Computed values

At the DFT (PBEsol) level, Fe2B5C7 (Amm2) shows a shear modulus G of 174 GPa and a modulus of elasticity of 423 GPa.

According to r2SCAN meta-GGA, Pt4Cu3Ge (I4/mmm, #139) has a shear modulus G of 63 GPa and a modulus of elasticity of 171 GPa.

At the r²SCAN+rVV10 level, Rb2In2TeS3 (Fmm2, #42) shows a shear modulus G of 15 GPa and a modulus of elasticity of 37 GPa.

At the r2SCAN meta-GGA level, Co3AlO6 (Pc) shows a shear modulus G of 167 GPa and a modulus of elasticity of 417 GPa.

At the DFT (PBEsol) level, Y5NbMo2O16 (P2/c, #13) shows a shear modulus G of 51 GPa and a modulus of elasticity of 134 GPa.

At the r²SCAN+rVV10 level, MgIn4N5 (I-4, #82) shows a shear modulus G of 40 GPa and a modulus of elasticity of 110 GPa.

At the r²SCAN+U level, VO2 (P4/nmm) shows a shear modulus G of 46 GPa and a modulus of elasticity of 115 GPa.

At the r²SCAN+U level, Y2Cu2O5 (Pmmn) shows a shear modulus G of 51 GPa and a modulus of elasticity of 134 GPa.

According to r²SCAN+rVV10, YZrN2 (P63/mmc, #194) has a shear modulus G of 132 GPa and a modulus of elasticity of 329 GPa.

At the r²SCAN+rVV10 level, LaNb3S6 (P6322) shows a shear modulus G of 50 GPa and a modulus of elasticity of 126 GPa.

According to r2SCAN meta-GGA, SrCaSnSiO4I2 (P-1) has a shear modulus G of 13 GPa and a modulus of elasticity of 33 GPa.

According to r²SCAN+rVV10, In3PO4 (P63) has a shear modulus G of 20 GPa and a modulus of elasticity of 46 GPa.

At the r²SCAN+U level, Na9Cu7O8 (Amm2, #38) shows a shear modulus G of 21 GPa and a modulus of elasticity of 56 GPa.

At the r²SCAN+U level, LiCo4FeO8 (F-43m, #216) shows a shear modulus G of 86 GPa and a modulus of elasticity of 226 GPa.

At the r²SCAN+rVV10 level, K3TeSe2Cl (Amm2, #38) shows a shear modulus G of 8 GPa and a modulus of elasticity of 21 GPa.

At the r2SCAN meta-GGA level, CoPt2 (I4/mmm, #139) shows a shear modulus G of 99 GPa and a modulus of elasticity of 261 GPa.